According to r²SCAN+rVV10 shifted to the HSE06 gap, HgSeCl (space group P-1) has a refractive index n at 39° from [010] (λ = 589 nm) of 2.35, a n (λ = 589 nm, E at 47° to a) of 2.80 and a n (λ = 589 nm, E at 44° to a) of 2.94.